First-principles data

Compound	Space group	System	Theory	Remark	Result
Ga5AlP2Sb4	P3m1	-	HSE06	-	energy of formation -0.27 eV/atom
Au1 C4 Cs1 N4 Rb2	Cc, monoclinic	-	PET-MAD-S 1.6 (machine-learned potential)	-	bulk modulus 15 GPa
Fe4 Pd1 Zr1	F-43m, cubic	-	r2SCAN	without LO-TO splitting	top optical phonon 357 cm-1
Cu3 In1 O2	R-3m, rhombohedral	-	PBEsol	-	density of states within about 0.2 eV of the Fermi level 0.077 states/eV per atom; shear modulus (Hill average) 9.82 GPa; Young's modulus (Hill average) 27.89 GPa; elastic constant C11 76.56 GPa; elastic constant C12 40.61 GPa; elastic constant C13 51.20 GPa
Bi1 O1 Se1	I4/mmm, tetragonal	-	PBEsol	-	calculated smallest direct gap 0.497 eV
Al2 Ga1 In1 N4	Pmm2, orthorhombic	-	PBEsol	-	static permittivity 10.1
Ni2 Ta3 W1	Fmm2, orthorhombic	-	EAM (force field)	-	bulk modulus 196 GPa
Ge3 La4 Ru4 Si1	I4mm, tetragonal	-	PBEsol	-	calculated band gap 0.00 eV
beta-carborundum	-	+1% biaxial strain parallel to (111), zero out-of-plane strain	EDIP (force field)	-	lowest optical phonon at the zone centre (negative if imaginary) 1080 cm⁻¹
Co1 Cr1 Cu2 O4	C2/m, monoclinic	-	r2SCAN	-	volume 10.3 Å³/atom
Br6 Hf1 Hg1	R-3, rhombohedral	in the HgHfCl6 lattice	HSE06	-	calculated band gap 2.59 eV
Hf1 Ti2 Zn1	I4/mmm, tetragonal	-	PET-OMat-S (machine-learned potential)	-	elastic constant C44 54.32 GPa; Poisson's ratio (Hill average) 0.317; longitudinal speed of sound in a polycrystal 4.432 km/s; transverse speed of sound in a polycrystal 2.295 km/s; elastic Debye temperature 294.1 K
GeSi3	P-6m2	-3% biaxial strain in the (0001) plane	HSE06	-	calculated band gap 0.85 eV
ScSbF6	C2/m	on the lattice of InSbF6	r2SCAN50	-	calculated smallest direct gap 8.689 eV
InBr3 (indium tribromide)	C2/m, monoclinic	-	HSE06+D3	-	calculated band gap 3.85 eV
C1 Ge2 Si5	P3m1, trigonal	-	GFN1-xTB (tight binding)	-	density of states within about 0.2 eV of the Fermi level 0.096 states/eV per atom